Computed values

According to HSE06 on r2SCAN+rVV10 geometries, a T-phase (P42/nmc) HfO2 (001) film with 6 layers of metal ions and vacuum on both sides (Miller indices referred to a 3.6 × 3.6 × 5.2 Å cell, 4 H2O adsorbed per 25 Å² surface cell on each side) (remark: not checked against measurements) has an energy of the uncleaved crystal above the bulk monoclinic phase (space group P21/c) of 154.7 meV per cation.
According to r2SCAN on r2SCAN+rVV10 geometries, a free-standing (111) film of 5 cation layers cut from non-polar orthorhombic (Pbcn) Hf0.5Zr0.5O2 (indexed on a 4.9 × 5.7 × 5.2 Å cell, Hf and Zr in alternate planes, bare) (remark: not checked against measurements) has an energy of the uncleaved crystal above the bulk monoclinic phase (space group P21/c) of 107.4 meV per cation.
At the LDA on r2SCAN+rVV10 geometries level, a free-standing (112) film of 6 cation layers cut from tetragonal (P42/nmc) ZrO2 (indexed on a 3.6 × 3.6 × 5.2 Å cell, bare, held to its symmetry) (remark: not checked against measurements) shows an energy of the uncleaved crystal above the bulk monoclinic phase (space group P21/c) of 54.7 meV per cation.